compound  space group  system  measured  functional  remark  result
KRbU2O6  Fm-3m  -  -  DFT-PBEsol  -  average volume per atom 15.9 Å3/atom
(101)-oriented scheelite lutetium orthovanadate surface  -  film thickness 13.5 Å  -  TM  doubtful: it includes the strain energy of another functional's geometry  E_surf 1.25 J/m^2
(010)-oriented MgCdTe2 surface  Cm  film thickness 6.9 Å  -  DFT-HSE06  -  IP 5.99 eV
HfZr4TiN6  Pm  neutral N vacancy (next to 2 Hf, 1 Ti and 3 Zr), 24-atom cell, from the pure elements  -  DFT-r2SCAN  -  defect formation energy 3.51 eV
TaNi6Al  P4/mmm  -  -  SOGGA  -  D(E) averaged from about 0.4 eV below to about 0.4 eV above E_F 0.365 states/eV per atom
Sr2MoWO8  I-4m2  -  -  DFT (LDA)  doubtful: it includes the strain energy of another functional's geometry  formation energy referenced to the I41/amd phases of SrWO4 and SrMoO4 0.017 meV per atom
Cu2In2SiS6  Cc  neutral vacancy on the Cu sublattice (V(Cu)) (site 1 of 2), 44 atoms/cell  -  DD-r2SCANH  -  calculated occupied-unoccupied gap 0.000 eV
PdNi2Ag3In9  P3m1  neutral vacancy on the Ni sublattice (V(Ni)) (next to 3 Ag and 8 In), 45-site supercell, all Δμ = 0 relative to the elemental phases  -  DFT-r2SCAN  -  defect formation energy 0.47 eV
ruthenium trioxide (RuO3)  P6322  Cl replacing O (Cl(O)), 1-in-18 replacement  -  DFT (LDA)  -  D(E) averaged from about 0.4 eV below to about 0.4 eV above E_F 0.505 states/eV per atom
Ti2Co2Pd  P4/mbm  (100) surface, 6.7 Å film  -  DFT-PBEsol  -  calculated band gap 0.00 eV
rhombohedral BFO  R3c  Y replacing Bi (Y(Bi)), 1-in-8 replacement  -  DFT-r2SCAN  -  energy of substitution -6.26 eV
(11-20)-oriented SrCoAsO6 surface  P312  film thickness 7.3 Å  -  DFT-PBEsol  -  IP 6.72 eV
(110)-oriented Mg2Si3O8 surface  C2/m  film thickness 9.4 Å  -  optB88-vdW  doubtful: it includes the strain energy of another functional's geometry  E_surf 1.42 J/m^2
La2Zn2SiGe  C2221  -  -  MACE-MPA-0 (machine-learned potential)  -  G_VRH 48.33 GPa; VRH-averaged elastic modulus E 117.3 GPa; maximum zone-centre phonon frequency ω_max of the modelled cell 314.6 cm⁻¹; formation energy referenced to the I-4m2 phases of LaZnSi and LaZnGe 2.798 meV per atom; VRH Poisson's ratio 0.214; longitudinal wave velocity of the polycrystalline aggregate 4.651 km/s
Ag2Cr2SiS6  C2/m  (010) surface, 5.1 Å film  -  r2SCAN+rVV10  not the ground state  magnetic moment 0.55 μB/atom
HfMoSn2Se8  C2/m  -  -  r2SCAN+rVV10  not the ground state  avg. interlayer spacing 6.040 Å
BiInO3  Pna21  (100) surface, 6.0 Å film  -  DFT-HSE06  -  E_surf 0.70 J/m^2
Tl2ReCl6  Fm-3m  -  -  BLYP  not the ground state  magnetic moment 0.33 μB/atom
3R-copper(I) aluminate  -  H replacing O (H(O)), 1-in-14 replacement  -  DFT-r2SCAN  -  total spin moment m_s of the cell 1 μ_B; maximum spin magnetic moment on a single atom 0.185 μ_B
Nb10Si7  P-31m  neutral interstitial Nb (Nb(i)), 34-atom cell, Nb-rich growth conditions  -  r2SCAN+SOC  -  defect formation energy 3.12 eV
BaUSi2O8  Cmcm  neutral interstitial O (O(i)), 24 atoms/cell  -  DFT-r2SCAN  doubtful  total spin moment m_s of the cell 1.999 μ_B
Ga3AlAs3Sb  R3m  neutral Sb on the As site (Sb(As)) (site 2 of 6), 48 atoms/cell  -  DFT-HSE06  -  calculated widest gap in the density of states around E_F 0.478 eV; calculated occupied-unoccupied gap 0.478 eV
La6YS8  I4/mmm  -  -  DFT-HSE06  -  D(E) averaged from about 0.4 eV below to about 0.4 eV above E_F 0.361 states/eV per atom
Fr2Se3  Cmc21  -  -  PET-MAD-S 1.6 (machine-learned potential)  -  B_0 9 GPa
(110)-oriented SrSbS2I surface  P21/m  film thickness 8.4 Å  -  DFT-PBEsol  doubtful: the cells may differ in a second way, such as a distortion that only some of them made, so their differences needn't come from the stated change  calculated E_g^dir 2.114 eV
KNaHg2Br6  R-3  -  -  HSE12+SOC  -  calculated band gap 3.43 eV
cubic perovskite SrFeO3  Pm-3m  Cr substituting for Fe, 1 in 7  -  DFT-r2SCAN  -  a-axis length 3.832 Å; ⟨d_NN⟩ (dopant site, 6-fold coordination) 1.890 Å; relative variation of the volume per atom 0.369 %
orthorhombic barium titanium oxide  -  Ce replacing Ba (Ce(Ba)), 1-in-6 replacement  undoped BaTiO3 (P4mm): band gap 3.1 eV (single crystal)  HISS  doubtful: the moment doesn't fit the electron count, so bands are partly filled on this k-mesh  calculated widest gap in the density of states around E_F 3.683 eV; calculated occupied-unoccupied gap 0.000 eV; total spin moment m_s of the cell 0.750 μ_B; maximum spin magnetic moment on a single atom 0.969 μ_B
Sb4Se3  R-3m  neutral vacancy on the Sb sublattice (V(Sb)) (3-fold site), 28-atom cell, Sb-rich growth conditions  -  OFR2  doubtful: it includes the strain energy of another functional's geometry  defect formation energy 1.75 eV
La2Pd4Sb3As  P-4m2  neutral Pd on the Sb site (Pd(Sb)) (5-fold site), 30 atoms/cell  -  r2SCAN+SOC  -  D(E) averaged from about 0.4 eV below to about 0.4 eV above E_F 0.453 states/eV per atom
ScAu4  C2/m  neutral vacancy on the Au sublattice (V(Au)), 30-atom cell, Sc-rich growth conditions  -  r2SCAN+rVV10  -  defect formation energy 0.48 eV
(11-20)-oriented BaGa surface  P63/mmc  film thickness 16.8 Å  -  HSEsol  -  E_vac − E_F 2.66 eV